clean Cu(111) compared with amorphous HfO2 with an OH density of 6.7 nm⁻², initial uptake of dichlorobis(cyclopentadienyl)hafnium after the inhibitor (dimethylamino)trimethylsilane (100 Pa; a full layer wherever it stays), precursor at 10 Pa by transition-state theory on rev-vdW-DF2//r2SCAN+rVV10 (no better than guessing on published processes) (remark: this method missed its lab check on sticking probabilities; first steps on ideal surfaces, not a film's selectivity; one patch of a glass that a learned potential made; the limits are for a further step that takes 1 s or no time; this approach missed its lab check on selectivity; uptake on Cu(111) may be too high; uptake on HfO2 is rough) → minimum log10 ratio of the uptake rate on Cu(111) to that on HfO2 at 150 °C 13.2, minimum log10 ratio of the uptake rate on Cu(111) to that on HfO2 at 250 °C 8.7, upper estimate of log10 of the uptake rate on Cu(111) relative to HfO2 at 150 °C 20.2, upper estimate of log10 of the uptake rate on Cu(111) relative to HfO2 at 250 °C 15.8